Ir2Bi2SeS in No. 4 by vdW-DF3-opt1 => energy of mixing from IrBiSe and IrBiS in the P213 structure 8.819 meV/atom